formula; space group; system; functional; remark; result
4H-CSi; -; W on the Si site, 4H polytype, charge 0, spin 1, on the quasi-cubic site of Si, about C3v symmetry, nucleus: C with 4 Si at 1.88 to 1.89 Å, 4.88 Å from the atom with the most spin, mean of 3 alike; PBEsol on HSE06 geometries; -; "isotropic HFCC for ¹³C 2.35 MHz; ¹³C anisotropic hyperfine parameter b (A∥ = a + 2b) 0.39 MHz; atomic spin population (Voronoi partitioning) 0.007 electrons"
C; Fd-3m, no. 227; substitutional Cl, charge -1, spin 1, about C2v symmetry, nucleus: C with 4 C at 1.53 to 1.55 Å, 2.33 Å from the atom with the most spin, mean of 4 alike; r2SCAN on HSE06 geometries; in a test radical the isotropic part was over 25% off the all-electron value; "isotropic HFCC for ¹³C 19.8 MHz; ¹³C anisotropic hyperfine parameter b (A∥ = a + 2b) 1.48 MHz"